crystal; system; theory; remark; C_Q (e²qQ/h) of ¹⁷O [MHz]
amorphous gallium-zinc oxide (2:1 Ga:Zn); "O atom (bonded to 2 Ga and 1 Zn; 3.89 Å from the defect) at interstitial H (charge -1; as H on metal; nearest metals Ga at 1.6 Å, Ga at 2.5 Å, Ga at 2.9 Å, Ga at 3.0 Å and Ga at 3.2 Å)"; HSE06 on r²SCAN geometries; "such values missed their lab check; a learned potential made the glass; usually not the lowest form at this charge"; 5.31
amorphous indium-gallium oxide (2:1 In:Ga); "O atom (bonded to 2 In and 1 Ga; to 3 In and 1 Ga without the defect; 3.40 Å from the defect) at an O vacancy (charge 0; the missing O was bonded to 4 In; nearest metals In at 1.6 Å, In at 2.2 Å, In at 2.2 Å, In at 2.6 Å and In at 3.6 Å)"; LAK on r²SCAN geometries; "such values missed their lab check; a learned potential made the glass"; 3.64